| formula | case | functional | remark | result |
|---|---|---|---|---|
| transition state for the gas-phase addition reaction OsO$_4$ + SiH$_4$ → OsH(O)$_3$(SiH$_3$O) | singlet pathway | ωB97X-D3(BJ) | - | magnitude of the imaginary wavenumber 426 1/cm; r_Os–Si (extra reactant–reactant bond) 2.87 angstrom; MBO of the extra Os–Si bond between the two reactants 0.21; q$_{Hirshfeld}$ (first reactant fragment) 0.01 e |
| titanium adatom on a free-standing trigonal-prismatic (2H) WS$_2$ monolayer | - | HSE06 | the same atoms are lower as another defect; such sites, shapes and spins missed their lab check | total spin magnetisation (q = -1) 5 Bohr magnetons; nearest-neighbour Ti–S distance in charge state -1 2.35 angstrom; Δz of Ti above the outermost atomic plane (q = -1) 1.46 angstrom; Bader (QTAIM) charge of the Ti atom, q = -1 0.98 e |
| bixbyite In$_2$O$_3$ | C–Ga complex (C$_{\mathrm{O}}$–Ga$_{\mathrm{In}}$), charge +2, on the In site with 6 O at 2.13 to 2.23 Å, atom: Ga with 3 O at 1.87 to 1.89 Å and 1 C at 1.90 Å, part of the defect | PBEsol ΔSCF on r2SCAN geometries | such values missed their lab check, which had only other elements; less sure, as charge may have moved towards the hole | Ga 2p binding energy minus that of gallium substituting for indium in charge state 0 0.81 eV |
| AlN(0001) slab in which three of every four top aluminum atoms carry NH$_2$ and the fourth carries NH$_3$ | reaction Ru(PhEt)(Et-chd) → Ru(PhEt)* + Et-chd (Ru(PhEt)(Et-chd) = (1-ethyl-1,4-cyclohexadiene)(ethylbenzene)ruthenium), 1.00 nm² surface unit cell | optB88-vdW//r2SCAN+rVV10 | r2SCAN+rVV10 missed its lab check on barriers; a lower path may exist; crowded by its periodic images; from a constrained structure, not a true saddle; the polar slab has an unscreened field | activation energy from the adsorbed state 2.11 eV |